* OH adsorbed on the Mo(321) surface precovered with 5.4 × 10^14 I atoms/cm², 1.11 nm² cell: rev-vdW-DF2 shortest bond from adsorbate O to surface Mo 2.10 Å, O-H bond length within the adsorbate 0.98 Å